Calculated properties

formula; functional; average volume per atom [Å3/atom]
rhombohedral BiAlO3; MACE-MPA-0 (machine-learned potential); 11.6